First-principles data

1. KGd(SO4)2·H2O (P2_1/c, monoclinic): r²SCAN F_vib(50 K) 116 meV atom⁻¹, F_vib(100 K) 114 meV atom⁻¹, F_vib(200 K) 103 meV atom⁻¹, F_vib(298 K) 86 meV atom⁻¹, F_vib(600 K) 4 meV atom⁻¹, F_vib(1000 K) -153 meV atom⁻¹
2. Sr2HoRuO6 (P21/c): r²SCAN and HSE06 wavenumber of the highest-lying longitudinal polar phonon 734 cm-1
3. Na2Pt(OH)6 (P-3), holes: HSE06 with spin–orbit coupling (remark: The holes are so heavy that they may hop rather than move in bands, which the calculation assumes) (S²σ/τ)_max at T = 300 K 9.8 ×10¹⁰ W/(m K² s), (S²σ/τ)_max at T = 600 K 7.2 ×10¹⁰ W/(m K² s), (S²σ/τ)_max at T = 900 K 5.5 ×10¹⁰ W/(m K² s)
4. copper zinc oxide (Cu2ZnO3) (Pmmn, orthorhombic), at a temperature of 300 K: r²SCAN grain-interior phonon thermal conductivity parallel to a at 100 nm grain size 11 W/m-K, grain-interior phonon thermal conductivity parallel to b at 100 nm grain size 6.3 W/m-K, phonon thermal conductivity in the c direction inside one 100 nm grain 3.4 W/m-K
5. BaTm2S4 (Pnma): r²SCAN and r²SCAN+rVV10 static dielectric constant 13.7
6. yttrium germanide (Y5Ge3) (P6_3/mcm, hexagonal): r²SCAN compressive thermal stress along a per unit temperature rise in a fixed cell at 300 K 2.3 MPa/K, compressive thermal stress along b per unit temperature rise in a fixed cell at 300 K 2.3 MPa/K, c-axis thermal pressure coefficient at 300 K 2.2 MPa/K
7. FeSi-type RuGe, p-type transport: r²SCAN with spin–orbit coupling (remark: The undoped crystal's own electrons and holes change the coefficient by 10 μV/K or more up to 10²⁰ per cm³ at 300 K, up to 10²¹ at 600 K and up to 10²¹ at 900 K, and the second set's often at heavier doping and lower temperature too. Those values, of which some even have their sign reversed, hang on the gap, and on giving electrons and holes the same relaxation time. HSE06 gives these bands a gap of 0.52 eV) (S²σ/τ)_max at T = 300 K 17 ×10¹⁰ W/(m K² s), (S²σ/τ)_max at T = 600 K 23 ×10¹⁰ W/(m K² s), (S²σ/τ)_max at T = 900 K 12 ×10¹⁰ W/(m K² s)
8. BeZnSi2As4 (I-4): r²SCAN Be root mean square displacement (1D RMSD) at 298 K 0.096 Å, Zn root mean square displacement (1D RMSD) at 298 K 0.094 Å, Si root mean square displacement (1D RMSD) at 298 K 0.079 Å, As root mean square displacement (1D RMSD) at 298 K 0.079 Å
9. Li5NBr2 (Immm, orthorhombic): r²SCAN formation energy -1.12 eV/atom
10. Y4Mg3In (R-3m): r²SCAN Tc with μ* = 0.10 0.00 K, Tc with μ* = 0.16 0.00 K
11. Al2CS (I-42d, tetragonal), n-type conduction: r²SCAN with spin–orbit coupling Seebeck coefficient at 600 K and a carrier concentration of 1e+18 cm⁻³ -452 μV/K, Seebeck coefficient at 600 K and a carrier concentration of 1e+19 cm⁻³ -259 μV/K, Seebeck coefficient at 600 K and a carrier concentration of 1e+20 cm⁻³ -114 μV/K
12. Pb4Zr3TiO12 (I4mm), electrons: r²SCAN with spin–orbit coupling (S²σ/τ)_max at T = 300 K 2.5 ×10¹⁰ W/(m K² s), (S²σ/τ)_max at T = 600 K 6.6 ×10¹⁰ W/(m K² s), (S²σ/τ)_max at T = 900 K 11 ×10¹⁰ W/(m K² s)
13. strontium gallium niobium oxide (Sr2GaNbO6) (C2/m, monoclinic), at a temperature of 300 K: r²SCAN lattice thermal conductivity 4.3 W/m-K, lattice thermal conductivity without isotope scattering 4.3 W/m-K, lattice thermal conductivity at a crystallite size of 100 nm 3.8 W/m-K, thermal diffusivity of the lattice 1.6 mm²/s, constant-volume volumetric heat capacity ρc_v 2.71 MJ/(m³ K), heat-capacity-weighted anharmonic phonon linewidth as a percentage of frequency 3.3
14. Bi3TaO7 (P-1): r²SCAN convex hull distance ΔE_hull 0.0 meV atom⁻¹, E_coh 5.07 eV/atom, mass per unit volume 9.30 g/cm3, formation enthalpy with spin-orbit coupling -1.788 eV/atom; vs observed: Bi3TaO7 (phase not stated): density = 9.327 g/cm³ (from XRD lattice parameters)
15. KNiP3O9 (R3, rhombohedral), at a temperature of 300 K: r²SCAN+U lattice thermal conductivity 3.2 W/m-K, lattice thermal conductivity without isotope scattering 3.2 W/m-K, lattice thermal conductivity at a crystallite size of 100 nm 2.5 W/m-K, thermal diffusivity of the lattice 1.7 mm²/s, constant-volume volumetric heat capacity ρc_v 1.83 MJ/(m³ K), heat-capacity-weighted anharmonic phonon linewidth as a percentage of frequency 1.8
16. SrCaTi2Ge2O10 (P2_1, monoclinic): r²SCAN (remark: without LO-TO splitting) highest Γ-point phonon frequency 884 cm-1